DFT results

Crystal; Space group; System; Theory; Remark; Maximum zone-center phonon frequency (no LO-TO splitting) [cm⁻¹]
GaAlO3; R-3c; -; PBE; without LO-TO splitting; 691
niobium diselenide; R-3m; -; r2SCAN+rVV10; without LO-TO splitting; 309
RuGe; Pm-3m; -; PBEsol; without LO-TO splitting; 165
B1 thorium monocarbide; -; -; rVV10; without LO-TO splitting; 167
NiAl2; Immm; -0.8% biaxial strain in the (001) plane; PBEsol; without LO-TO splitting; 459
ordered CuAlS1.5Se0.5; C2; -; PBEsol; without LO-TO splitting; 431
FeTeSe; Pmn21; -1.5% uniaxial strain along [010]; PBE; without LO-TO splitting; 279
WHfSi2; P-6m2; on the lattice of WTiSi2; MACE-MPA-0 (machine-learned potential); without LO-TO splitting; 349